Within r²SCAN+rVV10, brookite TiO2(001) (Pbca, free-standing slab, 6 cation layers) (indexed on a 9.2 × 5.4 × 5.1 Å cell, with 2 × (O replaced by 2 F) on each face per 50 Å² cell) (remark: not checked against measurements) is found to have an average Bader charge per cation in cation layer 1 from the higher-E_vac surface of 2.35 e, an average Bader charge per cation in cation layer 2 from the higher-E_vac surface of 2.35 e, an average Bader charge per cation in cation layer 3 from the higher-E_vac surface of 2.35 e, an average Bader charge per cation in cation layer 4 from the higher-E_vac surface of 2.35 e, an average Bader charge per cation in cation layer 5 from the higher-E_vac surface of 2.34 e and an average Bader charge per cation in cation layer 6 from the higher-E_vac surface of 2.35 e. An O atom (neighbours Zn at 1.90 Å (which has 4 O), Zn at 2.05 Å (4 O), In at 2.14 Å (6 O); 2.98 Å from the defect) at an O vacancy (charge +2; the missing O was bonded to 1 In, 1 Ga and 1 Zn; nearest metals Zn at 2.3 Å, Ga at 2.7 Å, In at 3.0 Å, In at 3.1 Å and Ga at 3.4 Å) in amorphous In-Ga-Zn oxide (In:Ga:Zn = 2:1:2) was studied in r²SCAN with a full core hole (remark: such values missed their lab check; a learned potential made the glass), where its defect-induced shift of the same atom's O K-edge onset equals 0.00 eV and its O K-edge XAS centroid shift vs. the same atom in the defect-free structure equals 0.05 eV. Within HSE06 hybrid DFT, B at the Hf position (B_Hf) in monoclinic HfO2 (P21/c) (charge 0, spin 1/2, about C1 symmetry, nucleus: B with 3 O at 1.37 to 1.40 Å and 1 Hf at 2.54 Å, part of the defect, 3.39 Å from the atom with the most spin) is found to have a C_Q(¹¹B) of 3.46 MHz, a quadrupole asymmetry parameter of 0.13 and a Voronoi spin population of the atom of 0.000 electrons. the rupture of the Ge–H bond in GeH(GeH3)2-H (a cluster representing germanium) on reaction with OH⁻ in aqueous medium (no further explicit waters, etchant at 1 mol/L, direct path with no adduct) was studied in DLPNO-CCSD(T)/CBS//B3LYP-D4 plus ωB97M-V/SMD solvation (remark: this method missed its lab check; rough, as its top isn't a saddle; with so few waters the separated reactants lie too high, so the etchant seems too reactive; ωB97M-V's barriers for Ge and SiGe are far above those from measured etch rates), where its Gibbs free energy barrier at 25 °C (largest rise from the reactants or any preceding minimum) equals 89.6 kJ mol⁻¹ and its log₁₀(k_TST/s⁻¹) per bond (25 °C, [etchant] = 1 M) equals -2.9. The etch step *CuCl + *Cl → CuCl2(g) (the Cu is an adatom, and takes Cl from the terrace) on Cl-covered Cu(100) (5.9 Cl atoms per nm² on the terrace) (1.01 nm² cell) was studied in r²SCAN+rVV10, where its change in zero-point energy from initial state to transition state equals -0.01 eV. Re at the Si position (Re_Si) in 4H-SiC (on the 2b site with 4 C neighbours at a mean 1.89 Å) was studied in r²SCAN with HSE06 band edges (remark: a charge may not be stable), where its highest stable charge state equals 3 e. Within rev-vdW-DF2//r²SCAN+rVV10, the reaction O-[C8H11O2Si]* + Hf(NMe2)4 → O-Hf(NMe2)3* + [C8H11O2Si]NMe2 (Hf(NMe2)4 = tetrakis(dimethylamido)hafnium) at a full inhibitor layer of trimethoxy(phenyl)silane (bound by SiPh(OMe)3 + H* → SiC8H11O2* + CH4O; 2.1 per nm²) on amorphous SiO2 with 4.1 OH per nm² (1.45 nm² cell) (remark: not checked against measurements; one patch of a glass that a learned potential made; the slab has a lower form) is found to have an apparent activation energy relative to the separated reactants of 0.95 eV, a reaction barrier from the adsorbed state of 1.73 eV, a ΔE, separated reactants → adsorbed products of 0.19 eV and an overall reaction energy, separated reactants to separated products of -0.37 eV. The reaction O-H* + Hf(NMe2)4 → O-Hf(NMe2)3* + HNMe2 (Hf(NMe2)4 = tetrakis(dimethylamido)hafnium) at a full inhibitor layer of butanethiol (bound by BuSH + OH* → C4H9S* + H2O; 3.0 per nm²) on monoclinic ZrO2(-111), hydroxylated (4.5 bridging OH per nm²) (1.33 nm² cell) was studied in rev-vdW-DF2//r²SCAN+rVV10 (remark: not checked against measurements), where its apparent activation energy relative to the separated reactants equals 0.66 eV, its reaction barrier from the adsorbed state equals 1.54 eV, its inhibitor-induced shift in transition-state energy (inhibited minus uninhibited surface, each at its best site) equals 2.54 eV, its ΔE, separated reactants → adsorbed products equals -0.24 eV and its overall reaction energy, separated reactants to separated products equals -0.35 eV.